Computed values

amorphous In-Zn oxide (In:Zn = 5:1), O atom (neighbours In at 2.10 Å (which has 5 O), In at 2.12 Å (5 O), In at 2.30 Å (6 O), In at 2.31 Å (5 O); 2.43 Å from the defect) at an O vacancy (charge 0; the missing O was bonded to 4 In; nearest metals In at 1.9 Å, In at 2.3 Å, In at 2.5 Å, In at 2.7 Å and Zn at 3.1 Å)
functional: r2SCAN with a full core hole
remark: such values missed their lab check; a learned potential made the glass; it may ionize in a larger cell
ΔE_onset (O K-edge XAS, relative to the same atom without the defect): -0.25 eV
O K-edge XANES centroid shift (same atom, with defect minus without): -0.35 eV

non-crystalline Ga-Zn oxide of metal composition Ga:Zn = 5:1, O atom (of a hydroxyl; neighbours Ga at 1.83 Å (which has 4 O), Ga at 2.06 Å (5 O); H at 0.973 Å; 0.97 Å from the defect) at interstitial H (charge +1; as a hydroxyl; nearest metals Ga at 2.4 Å, Zn at 2.6 Å, Ga at 2.6 Å, Zn at 3.1 Å and Ga at 3.1 Å)
functional: r2SCAN with a full core hole
remark: such values missed their lab check; a learned potential made the glass; includes a lasting rearrangement of the glass
ΔE_onset (O K-edge XAS, relative to the same atom without the defect): 1.44 eV
O K-edge XANES centroid shift (same atom, with defect minus without): 1.05 eV